Calculated properties

compound	symmetry	functional	formation energy [eV per atom]
AlZrHf	P6$_{3}$/mmc	DFT-r2SCAN	-0.35
SnPb$_{4}$S$_{2}$Se$_{3}$	Cm	DFT-HSE06	-0.54
Sb$_{2}$SSe$_{2}$	R-3m	PET-OMat-S+D3(BJ) (machine-learned potential)	-0.31
Ag$_{2}$F$_{5}$	C2/c	DFT-PBEsol	-1.04